First-principles data

Formula; System; Theory; Remark; log10 of the site-normalized backward rate constant in s⁻¹ at unit coverages, 300 °C
the reaction AlH(Me-amd)* → AlH* + Me-amd* on Ir(111); Me-amd: N,N'-dimethylacetamidinate; harmonic transition-state theory on rev-vdW-DF2; this method missed its lab check on barriers; 10.7
*SiBrI2 → *SiBrI + *I on TaSi2(10-12) (Si-terminated); -; harmonic transition-state theory on RPBE//rev-vdW-DF2; the surface itself rearranges; 10.0